TiSi3O8 in P2/m by r²SCAN -> hole effective mass mh* harmonically averaged over directions 1.561 m0, Hill-averaged shear modulus GH 190.1 GPa, E_VRH 467.5 GPa, VRH Poisson's ratio 0.230, aggregate compressional wave velocity VP 11.26 km s⁻¹
PbGeSi14 in P-42m by GGA-PBEsol -> V/N 21.4 Å^3/atom